With DFT-LDA, we obtain for orthorhombic Cu2GeSe3 (space group Imm2) (remark: doubtful: it includes the strain energy of another functional's geometry) a total energy with respect to the Cc-ordered phase of -1.482 meV/atom.

Calculations on MgZn3O4 (space group Cm) with rigid-ion Morse (force field) yield a total energy with respect to the Cc-ordered phase of -0.332 meV/atom.